Calculations on a Ge vacancy with added 4 H near the interface of pseudomorphic Si0.5Ge0.5 on Si(001) (3.5 Å into the Si0.5Ge0.5 from interface 1) with r2SCAN (remark: one site in one model; not checked against measurements) yield a binding energy (positive if bound) relative to 4 separate atoms of interstitial H 8.1 Å into the Si0.5Ge0.5 (Fermi level at mid-gap of Si0.5Ge0.5) of 7.25 eV and a binding energy (positive if bound) relative to 4 separate atoms of interstitial H 8.1 Å into the Si0.5Ge0.5 (Fermi level at the CBM of Si0.5Ge0.5) of 6.00 eV.